At the r2SCAN meta-GGA level, body-centered cubic sodium shows a density of states within about 0.4 eV of the Fermi level of 0.450 states/eV per atom.
At the DFT (PBE) level, HfZr<sub>4</sub>CN<sub>4</sub> (C2/m, #12) shows a density of states within about 0.4 eV of the Fermi level of 0.277 states/eV per atom.
At the DFT (PBE) level, Li2ZnGe (F-43m) shows a density of states within about 0.4 eV of the Fermi level of 0.064 states/eV per atom.
According to optB88-vdW, Ni<sub>4</sub>GeSi<sub>3</sub> (R3, #146) has a density of states within about 0.4 eV of the Fermi level of 0.380 states/eV per atom.
According to r2SCAN meta-GGA, a neutral Pd-on-Ni antisite (Pd<sub>Ni</sub>) in PdNiSi (P31m, #157) (27-atom supercell) has a density of states within about 0.4 eV of the Fermi level of 0.233 states/eV per atom.
At the revPBE level, As substituting for C (3-fold site) in NbSiC2 (R3m) (1 in 14) shows a density of states within about 0.4 eV of the Fermi level of 0.378 states/eV per atom.
At the r2SCAN meta-GGA level, vanadium at the Mo position (site 1 of 3) in Mo<sub>5</sub>B<sub>6</sub> (Cmmm, #65) (20% V substitution) shows a density of states within about 0.4 eV of the Fermi level of 0.391 states/eV per atom.
At the DFT-LDA level, O at the C position (O<sub>C</sub>) in TaMoC<sub>2</sub> (P-6m2, #187) (1 out of 24) shows a density of states within about 0.4 eV of the Fermi level of 0.454 states/eV per atom.